According to r2SCAN, the (010) facet of Ga4InSb5 [#44] (10.9 Å thin film) has an ionization potential of 4.62 eV.

At the optB88-vdW level, the (11-20) facet of Hf2CN4 [#164] (8.8 Å thin film) shows an ionization potential of 5.21 eV.

According to r2SCAN+D3(BJ), a sheet of GaAlSeS [P-3m1] (1 layer) (remark: doubtful) has an ionization potential of 5.81 eV.

According to PBEsol, the (100) facet of ZnAcAsO [#129] (6.2 Å thin film) has an ionization potential of 3.49 eV.

According to LAK, the (100) facet of Hg3STe2 [#119] (4.5 Å thin film) has an ionization potential of 5.11 eV.

At the HSE06 level, a 2D form of Mo5Se8Te2 shows an ionization potential of 5.52 eV.

At the HSE06 level, the (11-20) facet of Al3RhS6 [#148] (12.0 Å thin film) shows an ionization potential of 7.05 eV.

According to optB88-vdW, a 2D form of Y2CI2 [#164] (1-layer) has an ionization potential of 5.37 eV.

According to TM, a neutral S-on-Pt antisite (next to 1 S and 5 Se) in a sheet of Pt2SSe3 (24-atom cell) (remark: doubtful) has an ionization potential of 5.36 eV.

According to LDA, the (11-20) facet of CdTlSbBr6 [#149] (14.3 Å thin film) has an ionization potential of 6.76 eV.

According to rev-vdW-DF2, a 2D form of Ge4SSe3 [#36] (1-layer) has an ionization potential of 4.75 eV.

At the MS-B86bl level, the (100) surface of MgHg2Zn2Se5 [I-4m2] (4.2 Å film) shows an ionization potential of 5.50 eV.